Computed values

Formula; Space group; Case; Functional; Remark; Result
wurtzite gallium nitride; -; Be in an interstitial position neighboring a Mg substitutional on Ga, charge +1, Cs symmetry, local vibrational mode: the 2nd highest of 8; HSE06 at r2SCAN's lattice; -; ν_harm 818 cm^-1
polar orthorhombic (Pca21) HfO2 with Mg on 3.12% of the cation sites and W on 3.12% of the cation sites; -; stress-free, one quasi-random Hf30MgWO64 cell; DFT-PBEsol; not checked against measurements; average ion-clamped dielectric constant ε∞ 5.19
Al(CH3)2Cl(ads) → Al(CH3)Cl(ads) + CH3(ads) on RhAl(110) (Al/Rh termination, Al precoverage 15.8 nm⁻²); -; cell cross-section 1.01 nm^2; harmonic transition-state theory on optB88-vdW//rev-vdW-DF2; "the same calculation in rev-vdW-DF2 missed its lab check on clean surfaces' barriers; the surface itself rearranges; may be too fast, as any rise to the separated fragments isn't counted"; "log10 of the forward rate coefficient in s⁻¹ at 200 °C 12.4; log10 of the forward rate coefficient in s⁻¹ at 300 °C 12.4; log10 of the forward rate coefficient in s⁻¹ at 400 °C 12.4; log10 of the reaction probability per gas-surface collision at 300 °C 0.0"
monoclinic HfO2; P21/c; Al on Hf's site next to S on O's site, charge 0, spin 1/2, on the O site with 3 Hf at a mean 2.08 Å, about C1 symmetry, nucleus: Hf with 7 O at 2.08 to 2.24 Å and 1 S at 3.02 Å, 3.02 Å from the atom with the most spin; DFT-HSE06; "this charge is never the stable one; the isotropic part lacks core polarization"; "¹⁷⁷Hf Fermi contact hyperfine interaction -12.0 MHz; ¹⁷⁷Hf anisotropic hyperfine parameter b (A∥ = a + 2b) 0.36 MHz"
RhSi; Pnma; Ti on Si's site, rich limits set by the pure elements or spontaneous vacancies, ignoring other compounds; optB86b-vdW on r2SCAN geometries; not checked against measurements; "dissolution energy of Ti from bulk Ti (Rh-rich) -0.62 eV; dissolution energy of Ti from bulk Ti (Si-rich) 0.95 eV"
decomposition of chemisorbed or physisorbed CH3O to surface-bound HCHO and H on Si/Ti-terminated Ti5Si3(0001); -; -; rev-vdW-DF2; the program warned about an electronic state; "C-H bond length in the transition state (breaking bond) 1.62 Å; abs(ν_imag) at the TS, rigid slab 837 cm^-1; total net Bader charge of the adsorbed species in the TS geometry -1.16 e; ZPE correction to Ea,fwd -0.16 eV"
layered hexagonal (held flat) GaN with Mg on 4.17% of the cation sites and Ta on 2.08% of the cation sites; -; stress-free, one quasi-random Ga45Mg2TaN48 cell; r2SCAN+rVV10; not checked against measurements; "cell parameter a 3.317 Å; cell length c 4.686 Å"
aqueous species Au(C5H7O2)(OH)(H2O)2⁺; -; "square planar, singlet, ligand bound by 1 C; ligand, in any protonation state: acetylacetonate"; B3LYP-D4/C-PCM with 12 explicit outer waters; -; "average distance from gold to the carbon donor atoms of the ligand 2.084 Å; mean Au–OH bond distance 1.969 Å; average Au–OH₂ bond length 2.101 Å; number of hydrogen bonds donated to outer-sphere water molecules 6; nHB accepted from outer-shell waters 3"
zinc-blende ZnS; F-43m; interstitial Mg, in the lowest form on its migration path; DFT-PBEsol; "a rival form or path lies close; not checked against measurements"; triply degenerate eigenvalue of the elastic dipole tensor (q = +2, EF = Ev, > 0 for dilatation of the crystal) 12.7 eV
amorphous In-Zn oxide (In:Zn = 1:2); -; "O atom (bonded to 1 In and 3 Zn; 2.54 Å from the defect) at an O vacancy with one H 2.6 Å away (charge -1; as H on metal; the missing O was bonded to 2 In and 1 Zn; the metals nearest to the vacant site are Zn at 1.7 Å, In at 1.7 Å, In at 1.9 Å, In at 3.2 Å and Zn at 3.7 Å)"; HSE06 on r2SCAN geometries; "such values missed their lab check; a learned potential made the glass; metals trap two of the electrons, and in HSE06 such forms are almost never as stable as charge +1"; ¹⁷O quadrupole coupling constant (C_Q) 1.16 MHz
TaN (tantalum nitride); P-6m2, No. 187; Hf diffusing by the vacancy mechanism, substitutional on the Ta site, paired with V_Ta; optB86b-vdW on r2SCAN geometries; "not checked against measurements; activation energies built on it missed their lab check"; "migration energy in the (001) plane 3.77 eV; upper bound on the migration barrier for three-dimensional diffusion 3.94 eV; peak energy of the highest impurity–vacancy exchange step, measured from the most strongly bound impurity–vacancy pair 3.01 eV"
reaction Ru(CH2CHCHCH2)(PhEt)* + O* → Ru(PhEt)* + CH2CHCHCH2O* on Ru(0001) precovered with 7.5 O per nm²; -; 1.59 nm² cell, PhEt: ethylbenzene; RPBE//rev-vdW-DF2; "the barrier may be far too high, as the path may not begin at the reactant's lowest pose; the clean surface was searched harder than the layer; only an estimate, as no saddle converged; the clean surface's cell may differ in width; the clean surface's value is doubtful; it binds differently on the clean surface"; ΔETS relative to the clean surface (gas-phase reference for both) 1.34 eV
β-Si3N4(0001) at surface densities of 6.0 F nm⁻² and 6.0 NH nm⁻²; -; "etch step (*N)SiF3 + HF(g) → *NH + SiF4(g) (HF breaking the last Si-N back bond; once the site has reacted with 2 HF), supercell cross-section 1.50 nm²"; RPBE//r2SCAN+rVV10; r2SCAN+rVV10 missed its lab check on barriers; "activation barrier relative to the adsorbed reactants 1.18 eV; TS energy relative to isolated reactants 1.13 eV; reverse barrier height measured from the adsorbed product state 2.26 eV"
MoCl5* dissociation into MoCl4* and Cl* on the Si-terminated (112) surface of tetragonal MoSi2 with 19.4 preadsorbed Mo atoms per nm²; -; cell cross-section 1.24 nm^2; optB88-vdW//rev-vdW-DF2; "this method puts whole depositions too far uphill; the surface itself rearranges; the layer rearranges into a lower form than its reference; an adsorbed state may be short-lived; it may split as it lands"; reaction energy E_rxn, non-interacting separate adsorbates -1.68 eV
Si-Ge bond breaking by HF2⁻(aq) in SiGe modeled as a Si(GeH3)(SiH3)(OH)-GeH3 cluster; -; explicit solvation by 3 further H2O, 1 mol dm⁻³ etchant, by an associative mechanism; LC-ωPBE-D3(BJ)/SMD//B3LYP-D4; this method missed its lab check; "relative Gibbs energy of the pre-reactive complex (25 °C, separated reactants as zero) 21.9 kJ mol⁻¹; ΔG(separated reactants → TS1) for Si-F formation with 2 H transfers at 25 °C 64.8 kJ mol⁻¹; Gibbs free energy at 25 °C of adduct intermediate Int1 referenced to the infinitely separated reactants 50.4 kJ mol⁻¹; free energy of intermediate 2, with the bond cleaved and a new group on the centre, relative to the isolated reactants at 25 °C 68.5 kJ mol⁻¹; ΔG(separated reactants → product complex) at 25 °C -61.3 kJ mol⁻¹"
bare WC(0001), ending in W; -; ordered monolayer of the carboxylic acid C7H6O2 (R-COOH → RCOO* + ½ H2, R = phenyl), 3.9 × 10¹⁴ molecules/cm², 2 per cell; BEEF-vdW on rev-vdW-DF2 geometries; not checked against measurements; bare-substrate work function 5.11 eV
parallel bilayer of CdI2-type ZnCl2 on PtS2 sliding from AbC AbC to AbC BcA stacking; -; site order bottom to top, uppercase = anion, coherently strained layers; optB86b-vdW; not checked against measurements; "lattice constant 3.542 Å; change in the electrostatic potential jump, upper minus lower vacuum -66.2 mV; half the magnitude of the change in 2D out-of-plane polarization on switching 0.293 pC/m; ideal interlayer shear strength for sliding from AbC AbC stacking 312 MPa"
alpha-alumina; R-3c, No. 167; Ag in an interstitial position, charge +2, spin 1/2, about Ci symmetry, nucleus: Al with 6 O at 1.82 to 1.99 Å, 3.71 Å from the atom with the most spin, mean of 2 alike; DD-PBE0 on HSE06 geometries; the isotropic part lacks core polarization; "isotropic hyperfine parameter a for ²⁷Al 1.40 MHz; ²⁷Al anisotropic hyperfine constant b (A∥ = a + 2b) 0.89 MHz"
product complex of the gas-phase protonolysis Al(N(CH3)2)3 + CH3SH → Al(N(CH3)2)2(CH3S) + HN(CH3)2; -; multiplicity = 1; ωB97X-D3(BJ); -; "ΔS with respect to the free reactants at 298 K and 1 bar -153.8 J/(mol K); sum of Hirshfeld charges on the atoms of the first reactant 0.09 e"
Pca2₁ HfO2 with 6.25% Sr on cation sites, compensated by vacancies on 3.12% of O sites; -; (111) layer under equibiaxial strain of +2%, one Hf30Sr2O62 special quasi-random cell, domain-wall-free switching with interchange of spacer and polar sublayers; DFT (LDA); "the same calculation in r2SCAN+rVV10 missed its lab check; the polar phase is strongly distorted; real films switch at far lower fields"; "theoretical intrinsic coercivity from the steepest slope of the polarization-reversal path, forward 6.8 MV/cm; theoretical intrinsic coercivity from the steepest slope of the polarization-reversal path, backward 5.4 MV/cm"
MoP; P-6m2; W migration by the vacancy mechanism, on Mo's site, paired with a vacancy of Mo; optB86b-vdW on r2SCAN geometries; "not checked against measurements; a structure wasn't relaxed in its final electronic state; activation energies built on it missed their lab check"; "migration energy in the (001) plane 4.33 eV; upper bound on the migration barrier for three-dimensional diffusion 5.64 eV; peak energy of the highest impurity–vacancy exchange step, measured from the most strongly bound impurity–vacancy pair 4.33 eV"
C-on-Ga substitution close to the Al2O3/GaN(0001) heterointerface; -; distance from interface 1 3.3 Å, within GaN, (0001) Ga-face in contact with Al2O3; HISS; "one site in one model; one charge is only metastable; includes a wider rearrangement of the stack; involves a charge at which the stack's own anions bond to each other; an unsure charge correction; the same calculation in HSE06 missed its lab check"; ε(+5/+4) − E_VBM, GaN -0.03 eV
HfSiO4 (hafnium silicate); I4_1/amd, No. 141; Si antisite on the Hf site neighboring a La substitutional on Hf, lowest-energy structure taken separately for each charge; DD-r2SCAN; "the supercell may bias an open shell's anisotropy; not checked against measurements"; "lowest principal value of the force dipole tensor at defect charge q = -2, Fermi level at the top of the valence band (positive when it dilates the crystal) 28.0 eV; middle eigenvalue of the elastic dipole tensor, charge state -2, EF at the valence band maximum (positive for lattice expansion) 32.8 eV; highest principal component of the elastic dipole tensor, P_max (charge state -2, Fermi level at the valence band maximum, positive for expansion of the host) 35.4 eV"
GaN (space group P63mc) doped with 2.7×10²¹ cm⁻³ B (6.25% of the Ga sublattice); -; periodic impurity array (q = 0), undoped r2SCAN latt. params., site sym. 3m; DFT-r2SCAN; not checked against measurements; "average bond length around B 1.703 Å; length of the shortest bond to boron 1.633 Å; maximum B–ligand bond length 1.726 Å; B off-center displacement 0.05 Å; ⟨dNN⟩ of the replaced atom in the pure host 1.948 Å"